intermetallic Pd4Cu3In2 [C2/m]
functional: DFT-r2SCAN
formation energy: -0.3 eV atom⁻¹

Ti4AuGeC2 [P-6m2]
functional: DFT-r2SCAN
formation energy: -0.8 eV atom⁻¹

intermetallic Sr2CaPt2 [Immm]
functional: DFT-r2SCAN
formation energy: -0.8 eV atom⁻¹

CePrO2Te [I4mm]
functional: DFT-r2SCAN
formation energy: -3.2 eV atom⁻¹

Np2Rh3Pt3 [Pmmm]
functional: DFT-r2SCAN
formation energy: -0.7 eV atom⁻¹

Na3U2TiN6 (sodium uranium titanium nitride) [C2/m]
functional: DFT-r2SCAN
formation energy: -1.2 eV atom⁻¹

FePd2Au2 [I4/mmm]
functional: DFT-r2SCAN
formation energy: -0.1 eV atom⁻¹

intermetallic Ta3Fe2 [P4/mmm]
functional: DFT-r2SCAN
formation energy: 0.0 eV atom⁻¹

intermetallic BaAu6Zn [R-3m]
functional: DFT-r2SCAN
formation energy: -0.4 eV atom⁻¹

intermetallic Ir2Zn2Ga [P4/mbm]
functional: DFT-r2SCAN
formation energy: -0.3 eV atom⁻¹

Ba2YSe3 (barium yttrium selenide) [C2/m]
functional: r2SCAN+rVV10
formation energy: -2.2 eV atom⁻¹

intermetallic SrYPd2Al4 [Amm2]
functional: DFT-r2SCAN
formation energy: -0.7 eV atom⁻¹

Fr2Cu3SnF12 (francium copper tin fluoride) [R-3m]
functional: r2SCAN+U
formation energy: -2.4 eV atom⁻¹

intermetallic Y3Ir2 [R-3]
functional: DFT-r2SCAN
formation energy: -0.8 eV atom⁻¹

intermetallic YNi3CuAl [P2/m]
functional: DFT-r2SCAN
formation energy: -0.4 eV atom⁻¹

La2YbNbO6 [P21/c]
functional: DFT-r2SCAN
formation energy: -3.4 eV atom⁻¹

intermetallic ZrAl5 [Cmmm]
functional: DFT-r2SCAN
formation energy: -0.3 eV atom⁻¹

NaWF6 (sodium tungsten fluoride) [C2/m]
functional: r2SCAN+U
formation energy: -2.9 eV atom⁻¹
experimental value: NaWF6 (phase not stated): formation enthalpy = -2211 kJ/mol (single crystal)

Rb2LiMoF6 [Fm-3m]
functional: r2SCAN+U
formation energy: -3.0 eV atom⁻¹

intermetallic Ta3Ga [I-4]
functional: DFT-r2SCAN
formation energy: -0.2 eV atom⁻¹

intermetallic ZrTa5Nb6 [Immm]
functional: DFT-r2SCAN
formation energy: 0.0 eV atom⁻¹

Cs2NaCoH6 (cesium sodium cobalt hydride) [P-3m1]
functional: DFT-r2SCAN
formation energy: -0.3 eV atom⁻¹

intermetallic BaCuAl3 [I4mm]
functional: DFT-r2SCAN
formation energy: -0.2 eV atom⁻¹

Ca2Pd3Ag [P63/mmc]
functional: DFT-r2SCAN
formation energy: -0.6 eV atom⁻¹